DFT results

- SnSi2Ge3 in P3m1, neutral Si vacancy (site 2 of 4), 48-atom cell, from the pure elements: PET-OMat-S (machine-learned potential) defect formation enthalpy ΔH_f 2.56 eV
- rock salt niobium carbide in Fm-3m, #225, Mo_Nb defect, substituted fraction x = 1/16: r2SCAN unit cell dimension a 4.473 Å, mean dopant-site bond length (CN = 6) 2.232 Å, volumetric strain based on volume per atom -0.518 %